DFT results

Crystal  Symmetry  Case  Functional  Formation enthalpy [eV]
ScAgSn2Se4  P2/m  neutral Sn-on-Sc antisite, 32-atom cell, from the pure elements  SevenNet-0 (machine-learned potential)  2.6